Calculated properties

- Sc2Re3Os (space group P63/mmc), (10-11) surface: r2SCAN work function φ 3.61 eV
- FeSn4 (space group P4/mmm), (111) surface: r2SCAN work function φ 4.22 eV
- CoTc3Th2Si4 (0 1 0) surface (space group Ccce), no spin: r2SCAN work function φ 2.90 eV
- AuThH (0 4 1) surface (space group Cmcm): r2SCAN work function φ 3.46 eV
- Sn4LiSe8 (0 0 1) surface (space group C2/m): r2SCAN work function φ 4.34 eV
- Rh3Sr2 (0 1 0) surface (space group Cmce): r2SCAN work function φ 2.45 eV
- MoB4 (space group R-3m), (01-12) surface: LDA work function φ 5.00 eV
- GaCuSr (1 1 0) surface (space group P213): r2SCAN work function φ 2.59 eV
- Al19Cu6S32 (0 0 1) surface (space group P-42m): r2SCAN work function φ 5.48 eV
- RuPtSbTe3 (0 0 1) surface (space group P21): r²SCAN+rVV10 work function φ 4.75 eV
- AlNiCu2 (1 1 1) surface (space group I4/mmm), no spin: PBEsol work function φ 4.68 eV
- In2PdRh (1 1 1) surface (space group Fm-3m): r2SCAN work function φ 4.41 eV